With r²SCAN+rVV10, we obtain for a film of TaN(10-10) (P-62m) on triclinic Mg2V2O7(001) a smallest cross-interface atomic separation of 1.89 Å.

With a dielectric-dependent hybrid + SOC, we obtain for a CaHfO3/YScO3 heterostructure grown on KTaO3(001) (remark: this method failed a lab check: barrier for electrons) a ΔEc (YScO3 relative to CaHfO3) of 0.386 eV.